First-principles data

## rhombohedral Zn₄BeS₃Te₂ [R3m, #160], (112̄0) slab, 3.9 Å thick
hybrid DFT (HSE06) results
EA: 2.6 eV